## ordered Sn₀.₂Ge₀.₆Si₀.₂ in Cm, monoclinic, substitutional In impurity at the Ge site (In_Ge) (site 1 of 6), 1 in 18
GGA-PBEsol results
substitutional energy: 0.54 eV

## Li₂MnBr₅ in Cm, monoclinic, substitutional Ge impurity at the Mn site (Ge_Mn), 1 in 4
PET-OMat-S (machine-learned potential) results
substitutional energy: 1.10 eV